Computed values

## C10F22 (P-1)
rVV10 results
crystal density: 2.521 g cm⁻³
⟨dNN⟩: 1.362 Å
c: 14.47 Å
mean distance between the F site and its first-shell neighbors: 1.362 Å

## LiAgGaBO4 (I-4)
r2SCAN results
crystal density: 5.332 g cm⁻³
⟨dNN⟩: 1.712 Å
cell length a: 4.714 Å
c: 7.268 Å
average of the 4 shortest interatomic distances from the Li site: 2.067 Å

## HfV3O6 (R-3), on the lattice of HfNb3O6
r2SCAN results
net magnetic moment μ: 0.60 μB/atom

## Na4Y2ScInS8 (C2/m)
HSE06 results
calculated E_gap: 2.21 eV

## PbTe (P6_3/mmc), uniaxial strain ε = -2% along [0001]
WC results
energy relative to the unstrained structure: 1.791 meV/atom
axial stress under uniaxial loading (tensile positive): -0.819 GPa

## Hf2CAs (P6_3/mmc)
SevenNet-0 (machine-learned potential) results
softest optical mode frequency at q = 0 (negative if unstable): 54.80 cm-1

## HfTi2SSe5 (P3m1)
vdW-DF-cx results
calculated E_gap: 0.00 eV

## TiHfCN (R3m)
PBEsol results
volume per atom: 10.8 A^3/atom

## V5WRu4 (P4/mmm)
r2SCAN results
ΔHf: -0.28 eV atom⁻¹

## Ba2Co3O5 (Immm)
r2SCAN results
net magnetic moment μ: 0.77 μB/atom

## Ni3HgAlGa (Pmmm)
r2SCAN results
volume per atom: 13.0 A^3/atom

## Mg4HgTe5 (R-3m)
MACE-MPA-0 (machine-learned potential) results
volume per atom: 27.5 A^3/atom